formula  symmetry  theory  calculated band-gap energy [eV]
AgRu$_{2}$Y$_{3}$  P4/mmm  PBEsol  0.00